When the (111) surface of L12 TiCo3 (space group Pm-3m) (4.1 Å film) is calculated with GGA-PBE, the density of states within about 0.2 eV of the Fermi energy is 1.153 states/eV per atom, the DOS spin polarization near E$_{F}$ is -49.58 % and the highest spin magnetic moment among all atomic sites is 1.189 μB.
When anti-rutile Ti$_{2}$N is calculated with GGA-PBEsol, the density of states within about 0.2 eV of the Fermi energy is 0.475 states/eV per atom.
When the (11-20) surface of MgPb (space group R-3m) (7.1 Å film) is calculated with GGA-PBE, the density of states within about 0.2 eV of the Fermi energy is 0.371 states/eV per atom.
When a freestanding sheet of W$_{4}$As$_{3}$Te$_{2}$I$_{3}$ (space group Pm) (1 ML) is calculated with PBE+D3(BJ), the density of states within about 0.2 eV of the Fermi energy is 0.457 states/eV per atom.
We ran DFT-LDA on ThCr2Si2-type BaRu$_{2}$As$_{2}$(101) surface (space group I4/mmm) (11.8 Å thick film) and found that its density of states within about 0.2 eV of the Fermi energy is 0.673 states/eV per atom.
We ran GGA-PBEsol on AuCdSn$_{8}$(010) surface (space group C222) (17.7 Å thick film) (remark: doubtful) and found that its density of states within about 0.2 eV of the Fermi energy is 0.387 states/eV per atom.
We ran r²SCAN on TaW(100) surface (space group Cmmm) (6.5 Å thick film) and found that its density of states within about 0.2 eV of the Fermi energy is 1.380 states/eV per atom.
We ran r²SCAN on AgAl$_{3}$(11-20) surface (space group P-6m2) (7.2 Å thick film) (remark: doubtful) and found that its density of states within about 0.2 eV of the Fermi energy is 0.423 states/eV per atom.